Calculated properties

With harmonic transition-state theory on rev-vdW-DF2, we obtain for the reaction CH3NH2* → CH2NH2* + H* on Mo(321) (remark: this method missed its lab check on barriers) a log₁₀ of the forward rate constant k_f (s⁻¹) at 200 °C of 7.0, a log₁₀ of the forward rate constant k_f (s⁻¹) at 300 °C of 7.8, a log₁₀ of the forward rate constant k_f (s⁻¹) at 400 °C of 8.4, a log10 of the reverse rate constant in s⁻¹ at 300 °C, per site at unit coverages of 1.1 and a log₁₀ of the surface reaction probability per collision from the gas phase at 300 °C of 0.0. With harmonic transition-state theory on optB88-vdW//rev-vdW-DF2, we obtain for the reaction cyclo[C(C)CHCHC(CC)CHCH]* → CHCHC(CC)CHCHCC* on Ru(0001) (remark: the same calculation in rev-vdW-DF2 missed its lab check on barriers) a log₁₀ of the forward rate constant k_f (s⁻¹) at 200 °C of 0.8, a log₁₀ of the forward rate constant k_f (s⁻¹) at 300 °C of 3.0, a log₁₀ of the forward rate constant k_f (s⁻¹) at 400 °C of 4.6 and a log10 of the reverse rate constant in s⁻¹ at 300 °C of 7.5.